crystal, space group, functional, calculated bandgap [eV]
orthorhombic Mn3Fe3Ga2, "Pmmm, No. 47", r²SCAN-L, 0.00